amorphous In-Ga-Zn-O (In:Ga:Zn = 3:1:1), O atom (bonded to 1 In and 3 Zn at 1.91 to 2.28 Å), quenched structure 1, no defects; LAK on r2SCAN geometries (remark: such values missed their lab check; a learned potential made the glass; the sign means little, as η is near 1); ¹⁷O quadrupolar coupling constant C_Q: 2.68 MHz
the second transition state in the aqueous cleavage of the Si-N bond of SiF3-NH2 (a cluster model of silicon nitride) by OH⁻, 3 further explicit waters, etchant at 1 mol/L, associative path; at this point: 2 H transfers; B3LYP-D4/C-PCM; Si–N_LG distance (LG: leaving group): 1.695 Å; abs(ν_imag): 442 1/cm
GaMe3 adsorbed on fluorinated rutile TiO2(110), with 5.2 terminal F and 5.2 bridging F per nm², coverage 0.87 per nm², reacted: split into GaCH3 (on F and O) and C2H6 (unbound), 2 Ga-C bonds opened and 1 C-C bond formed; rev-vdW-DF2//r2SCAN+rVV10 (remark: not checked against measurements; depends on the slab's thickness; the surface is metastable, as it has a lower form; other products may be lower); E_ads for reactive adsorption from the gas phase (negative if exothermic): -2.88 eV
clean Cu(111), O atom (bonded to C and Si) of intact adsorbed Si(nPr)(OMe)3, 0.67 nm⁻² coverage; r2SCAN ΔSCF on r2SCAN+rVV10 geometries (remark: its lab check passed, but had no case like this); O 1s core-level binding energy relative to EF (calibrated against one experimental peak): 532.94 eV
Al(111) surface carrying 14.5 adsorbed fluorine atoms per nm², with no termination before adsorption, A = 0.83 nm² per surface cell; rev-vdW-DF2//r2SCAN+rVV10 (remark: a rebuilt layer, which a real surface needn't reach; r2SCAN+rVV10 missed its lab check on level shifts); φ: 5.54 eV; shift in work function (ΔΦ) caused by the surface modification: 1.29 eV
dissociation of adsorbed SiHOC(CH3)(CHC(CH3)(O)) into acac* and SiH* on Ni(111), acac: acetylacetonate; RPBE//rev-vdW-DF2 (remark: not checked against measurements); ΔEr (each adsorbed species calculated separately): 0.36 eV
a Si dangling bond (backed by two Si and one O) near the interface of Al2O3 on Si(001), 0.6 Å into the Si from interface 2, the lower (001) face of Si against Al2O3, total charge +1, reaction: Si-H + H on an anion → bare Si + H2; r²SCAN (remark: one path at one site in one model; the reactants have a lower arrangement; the same calculation in HSE06 missed its lab check); forward energy barrier: 0.33 eV; ΔE = E_final − E_initial: -0.04 eV
amorphous InGaZnO4, O atom (bonded to 2 In and 1 Ga; 3.83 Å from the defect) at an O vacancy holding one H (charge +1; as H on metal; the missing O was bonded to 2 In and 1 Zn; nearest metals In at 2.0 Å, In at 2.2 Å, Zn at 2.6 Å, Ga at 3.4 Å and Ga at 3.6 Å); r²SCAN (remark: not checked against measurements; a learned potential made the glass; includes a lasting rearrangement of the glass; without the cell's charged background, about 0.2 eV higher per unit of positive charge; with the core hole its sign may differ); initial-state ΔBE(O 1s) vs. the O mean in the defect-free film: -0.47 eV; ΔEB(O 1s, initial state) with respect to the same site in the defect-free cell: 0.03 eV
single gas-phase pair of neutral Hg atoms, lowest electronic state found, head-on collision, vs. center-of-mass energy; scalar-relativistic MP2 (remark: not checked against measurements); distance of closest approach at 1 eV: 2.388 Å; distance of closest approach at 3 eV: 2.155 Å; distance of closest approach at 10 eV: 1.882 Å; distance of closest approach at 30 eV: 1.624 Å; distance of closest approach at 100 eV: 1.329 Å; distance of closest approach at 300 eV: 1.066 Å
H_i defect in amorphous In-Ga oxide, cation ratio In:Ga = 1:2, mean over samples; HSE06 + transition-state theory with r2SCAN prefactors (remark: a learned potential made the glass; the activation energy is too high, to judge by measurements); Arrhenius activation energy of the defect diffusivity (q = +1, 100–400 °C): 1.34 eV
initially clean AlN(10-10) with 6.5 adsorbed HF molecules per nm², A = 0.93 nm² per surface cell; r2SCAN+rVV10; ⟨q_Bader⟩ before modification, surface Al sites taking up 1 added F: 2.43 e; mean QTAIM (Bader) atomic charge of surface Al in the modified surface, 1 added F attached: 2.53 e; mean Al–N back-bond length before modification, for back bonds that stay intact, surface Al bonded to 1 of the added F: 1.810 Å; mean bond distance from surface Al carrying 1 added F to its back-bonded N neighbors, intact bonds, after modification: 1.889 Å
SiH2Br2 adsorbed on the (131) surface of C54-phase TiSi2 with mixed Si/Ti termination (lattice parameters a < b < c); rev-vdW-DF2 (remark: this method missed its lab check on binding energies; an adsorbate has partly split; some starts fell apart, so it may be short-lived); Gibbs free energy change on adsorption (harmonic) at 200 °C and 10 Pa: -0.72 eV; Gibbs free energy change on adsorption (harmonic) at 300 °C and 10 Pa: -0.47 eV; Gibbs free energy change on adsorption (harmonic) at 400 °C and 10 Pa: -0.21 eV
a-SiC:H with 42 at.% H (modeled as Si40C44H60), reaction Si-Si + HF → Si-F + H-Si of one molecule with one Si-Si bond, at one 2.48 Å bond picked as typical, with the attacked Si bonded to 3 C and 1 Si, and the leaving Si to 3 C and 1 Si at angles of 99°, 107° and 110° to the bond, with the molecule beside it, before it reacts; r2SCAN+rVV10 (remark: the glass is a bond-switching model); distance between the attacked and leaving Si atoms: 2.48 Å; Si–F distance (attacked atom to the molecule's F): 5.28 Å; distance between the F of the molecule and the transferred H: 0.97 Å; distance d(Si–H) between the leaving and transferred atoms: 5.51 Å
amorphous In-Ga-Zn-O (In:Ga:Zn = 5:1:6), O atom (bonded to 2 In and 2 Zn at 1.95 to 2.24 Å), quenched structure 2, no defects; r2SCAN with semicore states (remark: such values missed their lab check; a learned potential made the glass); ¹⁷O quadrupolar coupling constant C_Q: -2.43 MHz
clean Mo(110) surface versus an a-SiO2 surface with 4.1 OH groups per nm², initial uptake of HfCl4 after the inhibitor aniline (100 Pa; a full layer wherever it stays), p_precursor = 10 Pa; transition-state theory on rev-vdW-DF2//r2SCAN+rVV10 (no better than guessing on published processes) (remark: this method missed its lab check on sticking probabilities; first steps on ideal surfaces, not a film's selectivity; one patch of a glass that a learned potential made; the limits are for a further step that takes 1 s or no time; the slab has a lower form; this approach missed its lab check on selectivity; uptake on Mo(110) may be too high); lower estimate of log10 of the relative uptake rate, Mo(110) vs. SiO2, at T = 150 °C: -14.5; lower estimate of log10 of the relative uptake rate, Mo(110) vs. SiO2, at T = 250 °C: -14.7; lower estimate of log10 of the relative uptake rate, Mo(110) vs. SiO2, at T = 350 °C: -14.4; upper estimate of log10 of the uptake rate on Mo(110) relative to SiO2 at 150 °C: -11.0; upper estimate of log10 of the uptake rate on Mo(110) relative to SiO2 at 250 °C: -9.3; upper estimate of log10 of the uptake rate on Mo(110) relative to SiO2 at 350 °C: -7.8
4H-SiC (P63mc) with Sn on 1.56% of the C sites (7.6×10²⁰ cm⁻³), periodic array of neutral dopants, site beside 4 Si (hexagonal), at the undoped r2SCAN lattice, site symmetry 3m, no spin-orbit coupling; HSE06 on r2SCAN geometries (remark: not checked against measurements; another form is close in energy, and other methods may prefer it); shift with doping of the lowest-lying state of the split conduction band minimum (CBM): -0.186 eV; Bloch spectral weight of the lowest-lying level of the split CB edge: 28 %; dopant-induced shift of the second-lowest CBM sublevel: 0.025 eV; CB-edge spectral weight in the 2nd-lowest split level: 69 %
clean Ru(0001), reaction RuO4 → RuO3* + O* at a full inhibitor layer of trimethoxy(propyl)silane (bound by Si(nPr)(OMe)3 → SiC6H15O3* + ½ H2; 1.9 per nm²), slab cell with a surface area of 1.57 nm²; r2SCAN+rVV10 (remark: not checked against measurements); reaction energy to the adsorbed products, relative to the separated reactants: -4.87 eV
As1 Ge1 Se1 (Pnna), H_i defect; DD-RSH-CAM (remark: a lower state may be missing; this method missed its lab check); most positive thermodynamically stable charge state: 1 e; lower end of the stable charge-state range: -1 e
otherwise H-covered Si(001)-2×1, band of the bend of H bonded to two Si (the lower in wavenumber of 2 such; one mode per cell) at the reacting site after the step Cl* + H* → HCl(g) (with both atoms from the first of two neighbouring top atoms that aren't dimerised (SiH-Cl and SiH-H); each site atom also has an outer H), 2.4 nm² cell; r2SCAN+rVV10 (remark: the product may have lower forms); ν̃_harm: 576 1/cm; harmonic band position after H → D exchange: 408 1/cm
Pd2 Si1 (P-62m), antisite mixing between the sublattices, degree of long-range order η = 0.90, 1 for perfect order, 0 for a random alloy; r2SCAN on PBEsol geometries (remark: a cell changed shape, which a film might not allow); DOS at EF: 0.21 states/(eV atom); per-atom energy increase over the pristine crystal: 0.070 eV/atom
Si0.5Ge0.5(100)-2×1 with one H saturating the dangling bond of each dimer atom, etch step (*Ge)2(*SiH)GeH + O(g) → (*Ge)2(*SiH)Ge• + OH(g) (O• taking H), 1.22 nm² slab model; HSE06-D3(BJ)//r2SCAN+rVV10 (remark: not checked against measurements; a structure isn't fully relaxed; one random arrangement of the alloy; other bonds change too); final-state energy relative to the separated reactants (products still adsorbed): -3.67 eV; energy required to desorb the volatile reaction product: 2.23 eV
NiCl2(10-14) slab, reaction Ni* + 2 Cl* + 2 Hdmae(g) → Ni vacancy + Ni(dmae)2(g) + 2 HCl(g) (dmae = 2-dimethylaminoethoxide) at a top Ni atom (originally bonded to 5 Cl), A = 1.44 nm² per surface cell; HSE06-D3(BJ)//r2SCAN+rVV10 (remark: r2SCAN+rVV10 missed its lab check on which materials etch; another spin state is close in energy); energy of the overall reaction per atom removed: 3.39 eV
isolated Y⁰–I⁰ atom pair, lowest electronic state found, unrestricted calculation; scalar-relativistic r2SCAN (remark: spin-contaminated, so the true ground state's may differ); Nα − Nβ at R = 1.3 Å: 2; Nα − Nβ at R = 1.4 Å: 2
coherent epitaxial Os film on Mo(110); r2SCAN+rVV10; lower principal misfit strain (positive if stretched) (against its own hcp (0001)): -6.0 %; higher principal misfit strain (positive if stretched) (against its own hcp (0001)): 15.1 %; coherency strain relative to bcc (110) with the same volume per atom (tensile positive): 3.7 %